Calculated properties

Compound; Symmetry; System; Functional; Remark; Result
AlN; P63mc; wurtzite structure, in compression along [2-1-10], other stresses relaxed; DFT-r2SCAN; past the first instability in r2SCAN; transverse strain (along [0001], at 14% compressive strain) 2.1 %
GaSb; F-43m, cubic; uniaxial tension along [100] superimposed on a constant hydrostatic pressure of 4 GPa, other stress components relaxed, stress and strain relative to the hydrostatic state; DFT-r2SCAN; -; "transverse strain (perpendicular to the load and to [010], at 15% tensile strain) -4.0 %; transverse strain (perpendicular to the load and to [010], at 17.5% tensile strain) -4.5 %; transverse strain (perpendicular to the load and to [010], at 20% tensile strain) -5.0 %; transverse strain (perpendicular to the load and to [010], at 22.5% tensile strain) -5.6 %; transverse strain (perpendicular to the load and to [010], at 25% tensile strain) -6.2 %; transverse strain (perpendicular to the load and to [010], at 26.5% tensile strain) -6.7 %"